First-principles data

crystal	symmetry	case	method	remark	result
trigonal zirconium molybdate	P-3m1, No. 164	Mo-site Zn (ZnMo), 16.7% Zn	DFT (LDA)	-	net spin moment of the cell 4 μB; largest spin moment on one atom 1.696 μB
monoclinic V2Al3	C2/m, No. 12	-	DFT-PBEsol	-	bulk modulus 136 GPa
triclinic Zn4AlIn3N4O4	P1, No. 1	-	DFT-r2SCAN	-	mean distance from In to its 4 nearest neighbours 2.130 Å
rhombohedral NiAgAl3	R3m, No. 160	(11-20) surface, 7.1 Å film	DFT-r2SCAN	-	work function 4.15 eV
rhombohedral CsBiSTe	R3m, No. 160	-	DFT-HSE06	doubtful	hole mass (harmonic mean over directions) 0.653 m_e
wurtzite-stannite Cu2ZnGeS4	Pmn21	V substituting for Cu, 1 in 8	WC	doubtful: the moment doesn't fit the electron count, so bands are partly filled on this k-mesh	net spin moment of the cell 3.828 μB; largest spin moment on one atom 2.350 μB
Ca2Pt6Si3	P31m	neutral Si-on-Pt antisite (10-fold site), 33-atom cell	DFT-PBEsol	-	density of states within about 0.4 eV of the Fermi level 0.426 states/eV per atom
tetragonal Ca2Pt3AuGe4	P-4m2, No. 115	neutral Ge-site vacancy (VGe) (site 2 of 3), 30-atom cell	r2SCAN+SOC	-	density of states within about 0.4 eV of the Fermi level 0.407 states/eV per atom
monoclinic PbCdSn2Te4	P2/m, No. 10	-	DFT-r2SCAN	-	lattice constant a 7.768 Å; lattice constant b 4.478 Å; lattice constant c 7.800 Å
Zn2Ga2Al3	C2/m	(100) surface, 22.8 Å film	HSE03	-	work function 4.26 eV
AgInHfS4	Imma	Cd substituting for In, 1 in 4	DFT-HSE06	-	calculated widest gap near the Fermi level 1.585 eV; calculated gap between filled and empty levels 0.000 eV
Hg5ZnS3Se3	P3m1	Sb substituting for Se (site 1 of 3), 1 in 9	DFT-r2SCAN	-	substitution energy 1.38 eV